First-principles data

crystal; symmetry; case; theory; remark; result
surface reaction Al(CH₃CH(CH₂)CH₃)2(ads) + RuCl₄(ads) → Al(CH₃CH(CH₂)CH₃)2Cl(ads) + RuCl₃(ads) on Al-terminated RuAl(100); -; -; r2SCAN+rVV10//rev-vdW-DF2; "this method puts whole depositions too far uphill; a bond is so stretched that an adsorbate may be little more than its pieces"; reaction energy with each species adsorbed separately -0.59 eV
Si(100)-(2×1), with one H on each dimer atom; -; "etch step (*Ge)(*Si)(*SiH)SiH + HCl(g) → (*Ge)(*SiH)SiHCl + *SiH (HCl breaking the Si-Si back bond; Ge in place of one of the site's Si neighbours), 1.18 nm² cell"; transition-state theory on rev-vdW-DF2//r2SCAN+rVV10; "r2SCAN+rVV10 missed its lab check on barriers; a higher saddle may lie on the way; other bonds change too"; "log10(rate/s⁻¹) per free site, from the gas at 1 Torr and 25 °C -17.6; log10(rate/s⁻¹) per free site, from the gas at 1 Torr and 250 °C -8.6; log10(rate/s⁻¹) per free site, from the gas at 1 Torr and 600 °C -3.7; common logarithm of the elementary-step rate constant in s⁻¹ at 25 °C, referenced to the adsorbed state -10.9; common logarithm of the elementary-step rate constant in s⁻¹ at 250 °C, referenced to the adsorbed state -1.0"
gas-phase reaction Cu(acac)2 + HF → CuF(acac) + Hacac; -; acac: acetylacetonato; r2SCAN-D4//PBE0-D3(BJ); not checked against measurements; ΔH(298 K) of reaction 72.8 kJ mol⁻¹
NiSi; Pnma; Cl migration by the interstitial mechanism, at rest Cl takes a site of Si and pushes that atom out, in the fastest direction, along [010], under 1 bar each of HCl and H2, as if the solution stayed dilute and no compound formed; r2SCAN+rVV10 + harmonic transition-state theory on rescaled r2SCAN geometries and vibrations; "not checked against measurements; the small cell strains the interstitial, raising its energy; the small cell strains the saddle, raising its energy; one saddle of the network is mostly a move of host atoms, with an assumed prefactor; an unconverged hop may be higher; a lower path may have been missed; reaching this path from the most stable site may cost more"; "base-10 logarithm of the permeability in atoms per meter per second at 100 °C -79.8; base-10 logarithm of the permeability in atoms per meter per second at 400 °C -36.5; base-10 logarithm of the permeability in atoms per meter per second at 800 °C -16.3"